Within r2SCAN-D4//PBE0-D3(BJ), the gas-phase reaction SnCl3(NEt2) → SnHCl3 + EtN=CHMe (remark: not checked against measurements) is found to have a ΔrH(298 K) of 84.7 kJ/mol. Within RPBE//PBE0-D3(BJ), the gas-phase reaction Al(acac)I2 → Al(acac)I + I (acac: acetylacetonate) (remark: not checked against measurements) is found to have a heat of reaction, ΔH, at 298 K of 316.9 kJ/mol. the gas-phase ligand exchange GeCl4 + BH3 → GeHCl3 + BH2Cl was studied in ωB97M-V//ωB97X-D3(BJ) (remark: not checked against measurements), where its reaction enthalpy ΔHr (298 K) equals -39.9 kJ/mol, its Gibbs free energy change for the reaction at 100 °C and 1 bar equals -50.3 kJ/mol, its Gibbs free energy change for the reaction at 200 °C and 1 bar equals -53.0 kJ/mol, its Gibbs free energy change for the reaction at 300 °C and 1 bar equals -55.7 kJ/mol and its Gibbs free energy change for the reaction at 400 °C and 1 bar equals -58.3 kJ/mol. Within ωB97M-V//PBE0-D3(BJ), the gas-phase reaction PdCp(allyl) + NH3 → Pd(allyl)(NH2) + CpH (remark: not checked against measurements) is found to have a ΔrH(298 K) of 138.5 kJ/mol, a reaction free energy at 298 K and 1 bar of 129 kJ/mol, a reaction free energy at 500 K and 1 bar of 122 kJ/mol and a reaction free energy at 700 K and 1 bar of 115 kJ/mol. Within ωB97M-V//ωB97X-D3(BJ), the gas-phase ligand exchange MoO2F2 + SiH2Cl2 → MoO2ClF + SiH2ClF (remark: not checked against measurements) is found to have a reaction enthalpy ΔHr (298 K) of -42.0 kJ/mol, a Gibbs free energy change for the reaction at 100 °C and 1 bar of -46.1 kJ/mol, a Gibbs free energy change for the reaction at 200 °C and 1 bar of -47.1 kJ/mol, a Gibbs free energy change for the reaction at 300 °C and 1 bar of -48.1 kJ/mol and a Gibbs free energy change for the reaction at 400 °C and 1 bar of -49.1 kJ/mol. the gas-phase reaction PH3 → PH2 + H was studied in r2SCAN-D4//PBE0-D3(BJ), where its heat of reaction, ΔH, at 298 K equals 332.3 kJ/mol. the gas-phase reaction Co(acac)2 + H2O → Co(OH)(acac) + Hacac (acac: acetylacetonato) was studied in PBE0-D3(BJ) (remark: not checked against measurements), where its ΔrH(298 K) equals 117.8 kJ/mol and its entropy change of the reaction at 298 K and 1 bar equals 66 J/(mol K). the gas-phase reaction W(NtBu)2(NMe2)2 → W(NtBu)2H(NMe2) + MeN=CH2 was studied in PBE0-D3(BJ) (remark: not checked against measurements), where its ΔrH(298 K) equals 168.7 kJ/mol and its entropy change of the reaction at 298 K and 1 bar equals 172 J/(mol K). Within ωB97M(2)//PBE0-D3(BJ), the gas-phase reaction Al(hfac)Cl2 → AlCl2 + hfac (hfac: hexafluoroacetylacetonate) (remark: not checked against measurements) is found to have a heat of reaction, ΔH, at 298 K of 573.4 kJ/mol. Within ωB97M(2)//PBE0-D3(BJ), the gas-phase reaction Ta((CH3)3CN)(N(CH3)2)3 → Ta(N(CH3)2)3 + (CH3)3CN (remark: not checked against measurements; a species has a lower, rearranged form) is found to have a heat of reaction, ΔH, at 298 K of 608.0 kJ/mol. Within PBE0-D3(BJ), the gas-phase reaction Si(CH3)3(OC(CH3)(CHC(CH3)(O))) → Si(CH2)(CH3)(OC(CH3)(CHC(CH3)(O))) + CH4 (remark: not checked against measurements) is found to have a heat of reaction, ΔH, at 298 K of 132.2 kJ/mol and a ΔrS(298 K, 1 bar) of 126 J/(mol K). Within ωB97M-V//PBE0-D3(BJ), the gas-phase reaction IrF6 → IrF5 + F (remark: not checked against measurements) is found to have a heat of reaction, ΔH, at 298 K of 284.8 kJ/mol. the gas-phase reaction Zr(NEt2)4 + NH3 → Zr(NH2)(NEt2)3 + HNEt2 was studied in ωB97M(2)//PBE0-D3(BJ) (remark: not checked against measurements), where its ΔrH(298 K) equals -0.7 kJ/mol. Within r2SCAN+rVV10//PBE0-D3(BJ), the gas-phase reaction Zn(iPr-amd)(C2H5) → Zn(CH3CH(CH3)NC(CH3)NH)(C2H5) + CH3CHCH2 (iPr-amd: N,N'-diisopropylacetamidinate) (remark: not checked against measurements) is found to have a heat of reaction, ΔH, at 298 K of 81.5 kJ/mol. the gas-phase conversion of MoF6 to MoF5I via protonolysis by HI with release of HF was studied in r2SCAN-D4//ωB97X-D3(BJ) (remark: the same calculation in ωB97M-V missed its lab check on transition metals' reaction enthalpies), where its reaction enthalpy ΔHr (298 K) equals 38.6 kJ/mol. Within PBE0-D3(BJ)//ωB97X-D3(BJ), the gas-phase silylation Ru(MeCp)2 + SiH4 → Ru(MeCp)(SiH3) + MeCpH (MeCpH: 1-methylcyclopentadiene) (remark: not checked against measurements) is found to have a reaction enthalpy ΔHr (298 K) of 287.5 kJ/mol. Within r2SCAN-D4//ωB97X-D3(BJ), the gas-phase ligand exchange Pt(MeCp)(CH3)3 + Zn(C2H5)2 → Pt(C2H5)(MeCp)(CH3)2 + Zn(C2H5)(CH3) (remark: not checked against measurements) is found to have a reaction enthalpy ΔHr (298 K) of -22.0 kJ/mol. Within PBE0-D3(BJ), the gas-phase reaction Ti(NiPr2)4 → Ti(NHiPr)(NiPr2)3 + propene (remark: not checked against measurements) is found to have a ΔrH(298 K) of 16.2 kJ/mol and an entropy change of the reaction at 298 K and 1 bar of 225 J/(mol K). the gas-phase reaction SnMe3(vinyl) → SnHMe3 + C2H2 was studied in ωB97M-V//PBE0-D3(BJ) (remark: not checked against measurements), where its ΔrH(298 K) equals 158.0 kJ/mol, its reaction free energy at 298 K and 1 bar equals 119 kJ/mol, its reaction free energy at 500 K and 1 bar equals 90 kJ/mol and its reaction free energy at 700 K and 1 bar equals 61 kJ/mol. Within r2SCAN-D4//PBE0-D3(BJ), the gas-phase reaction Ga(NMe2) → GaH + MeN=CH2 (remark: not checked against measurements) is found to have a ΔrH(298 K) of 186.2 kJ/mol. the gas-phase protolysis BCl3 + HI → BCl2I + HCl was studied in r2SCAN-D4//ωB97X-D3(BJ), where its reaction enthalpy ΔHr (298 K) equals 28.5 kJ/mol. the gas-phase reaction BH2OH → BHO + H2 was studied in ωB97M(2)//PBE0-D3(BJ) (remark: not checked against measurements), where its heat of reaction, ΔH, at 298 K equals 41.4 kJ/mol. the gas-phase reaction Ta(OtBu)5 + H2S → Ta(OtBu)4(SH) + tBuOH was studied in r2SCAN-D4//PBE0-D3(BJ) (remark: not checked against measurements), where its ΔrH(298 K) equals 12.4 kJ/mol. Within CCSD(T)//PBE0-D3(BJ), the gas-phase reaction Zr(NHMe)(NMe2)3 → ZrH(NMe2)3 + HN=CH2 (remark: not checked against measurements) is found to have a ΔrH(298 K) of 190.8 kJ/mol.